Calculated properties

Crystal	Symmetry	Case	Theory	Remark	Result	expt.
O$_{6}$SnSr$_{4}$	R$\bar{3}$c	Bi$_{Sn}$, substitution level 1/4	DFT (PBEsol)	-	substitution energy 2.89 eV	-
Sr2AlNbO6	Fm-3m	Ge substituting for Al, 1 in 4	r2SCAN meta-GGA	-	lattice constant a 7.800 Å; mean distance from the doped site to its 6 nearest neighbours 1.885 Å; change in volume per atom 0.476 %	-
O$_{6}$OsSr$_{2}$Ti	Fm$\bar{3}$m	neutral V$_{O}$, 40-atom simulation cell, with respect to the elemental phases	r²SCAN+D3(BJ)	-	defect formation energy 5.08 eV	-
F$_{6}$InRh	C2/m	ultrathin sheet, layer count 1	r²SCAN+D3(BJ)	-	mean electron mass 1.54 electron masses	-
HfO$_{3}$Sr	Cmcm	Ru$_{Sr}$ (4-fold site), substitution level 1/8	TM	-	net spin moment of the cell 2 μB; largest spin moment on one atom 1.639 μB	-
GeNiPd	P4/nmm	-	r2SCAN meta-GGA	-	lattice constant a 3.610 Å; lattice constant c 6.214 Å	a = 3.595, c = 6.272 Å (PbFCl type, X-ray diffraction)
wurtzite TeZn	P6$_{3}$mc	Fe$_{Zn}$, substitution level 1/18	HSE06 hybrid DFT	doubtful: it includes the strain energy of another functional's geometry	substitution energy 0.91 eV	-
(1 0 0) Hf$_{2}$MoSi$_{2}$Ta surface	Pmn2$_{1}$	3.5 Å thick film	EV93	-	work function 3.38 eV	-
Ir$_{4}$MgSb$_{3}$Sr$_{2}$	C222	Pt$_{Ir}$ (site 1 of 3), substitution level 1/12	DFT (PBEsol)	-	substitution energy -0.39 eV	-
Cu$_{2}$RuY$_{4}$Zn	R$\bar{3}$m	-	r2SCAN meta-GGA	-	energy of formation -0.33 eV per atom	-
NbSnTi$_{2}$	Fm$\bar{3}$m	Al$_{Sn}$, substitution level 1/8	r2SCAN meta-GGA	-	lattice constant a 6.559 Å; mean distance from the doped site to its 8 nearest neighbours 2.787 Å; change in volume per atom -0.711 %	-
GaNb$_{6}$Pd	Pm$\bar{3}$	neutral C$_{i}$, 32-atom simulation cell, with respect to the elemental phases	DFT (PBEsol)	-	defect formation energy 0.97 eV	-
Co$_{8}$Cu	I4/mmm	-	DFT (PBEsol)	-	elastic constant C13 188.0 GPa; elastic constant C33 313.2 GPa; elastic constant C44 159.5 GPa; largest spin moment on one atom 1.633 μB; Poisson's ratio (Hill average) 0.300; longitudinal speed of sound in a polycrystal 6.300 km/s	-
Fe$_{2}$Pd$_{5}$Pt$_{5}$	C2/m	Zn$_{Pd}$ (next to 2 Fe, 4 Pd and 6 Pt), substitution level 1/15	SOGGA11	-	density of states within about 0.4 eV of the Fermi level 0.972 states/eV per atom; spin polarisation near the Fermi level -15.31 %; net spin moment of the cell 25.68 μB; largest spin moment on one atom 3.170 μB	-
(1 1 0) F$_{3}$In$_{2}$ surface	C2/m	8.2 Å thick film	HSE06 hybrid DFT	-	mean distance to the nearest neighbour 2.187 Å; distance between the film's outermost nuclei 7.519 Å; shortest distance between two atoms 2.095 Å	-
(0 0 1) AsIn$_{3}$S$_{2}$ surface	Immm	11.9 Å thick film	DFT-LDA	-	density of states within about 0.2 eV of the Fermi level 0.347 states/eV per atom	-
stannite Cu$_{2}$Se$_{4}$SnZn	-	Re$_{Cu}$, substitution level 1/8	r²SCAN+rVV10	doubtful: the moment doesn't fit the electron count, so bands are partly filled on this k-mesh	net spin moment of the cell 0.742 μB; largest spin moment on one atom 0.326 μB	-
MgRhCo2C	P4/mmm	neutral Mg-on-Rh antisite, 30-atom cell	HISS	doubtful: the run may have ended in a false, metastable or unconverged electronic or spin state	density of states within about 0.4 eV of the Fermi level 0.178 states/eV per atom; spin polarisation near the Fermi level 10.62 %; net spin moment of the cell 18.05 μB; largest spin moment on one atom 1.756 μB	-
(1 1 0) AgAuMn surface	I4mm	4.7 Å thick film	r²SCAN+rVV10	-	surface energy 1.28 J/m²	-
La$_{4}$P$_{2}$SbSe	P2/m	C$_{P}$ (site 1 of 2), substitution level 1/8	r2SCAN meta-GGA	-	lattice constant a 7.524 Å; lattice constant b 4.345 Å; lattice constant c 7.640 Å; mean distance from the doped site to its 6 nearest neighbours 2.833 Å; change in volume per atom -1.139 %	-
BaS$_{3}$Te	Pnma	-	PET-OMat-S (machine-learned potential)	-	energy of formation -0.90 eV per atom	-
BBrMg$_{2}$N$_{2}$	-	(010)-oriented film, thickness ~10 Å, Al replacing the outermost B atoms	HISS	-	computed smallest direct gap 3.427 eV	-
Ti4TaRu3Al2	P4mm	-	BEEF-vdW	-	computed band gap 0.00 eV	-
Ti4C3O	R-3m	neutral N interstitial, 32-atom cell	AM05	-	density of states within about 0.4 eV of the Fermi level 0.324 states/eV per atom	-
(1 0 0) BaGa$_{2}$Ge$_{2}$ surface	I4/mmm	4.5 Å thick film	WC	-	density of states within about 0.2 eV of the Fermi level 0.353 states/eV per atom	-
HgIn$_{4}$P$_{4}$S	R3m	-	HLE17	-	hole mass (harmonic mean over directions) 0.195 m_e	-
Cu$_{5}$Rh	R32	-	r2SCAN meta-GGA	-	density of states within about 0.4 eV of the Fermi level 0.496 states/eV per atom	-
LiInRh4O8	F-43m	neutral F interstitial, 28-atom cell	mBEEF	-	computed widest gap near the Fermi level 1.063 eV; computed gap between filled and empty levels 0.000 eV	-
N$_{3}$Ti$_{2}$Zr	P$\bar{3}$m1	neutral V$_{Zr}$, 48-atom simulation cell, with respect to the elemental phases	PET-MAD-S 1.6 (machine-learned potential)	-	defect formation energy 2.53 eV	-
(1 0 0) NiRu$_{4}$V$_{3}$ surface	I4/mmm	4.2 Å thick film	BEEF-vdW	doubtful: it includes the strain energy of another functional's geometry	surface energy 2.44 J/m²	-
BaCaLa$_{2}$Rh	P2/m	-	r2SCAN meta-GGA	-	lattice constant a 5.639 Å; lattice constant b 5.638 Å; lattice constant c 6.074 Å	-
(1 0 0) CoNi$_{4}$Pt$_{4}$ surface	I4/mmm	15.8 Å thick film	DFT (PBEsol)	-	net moment 0.70 μB per atom	-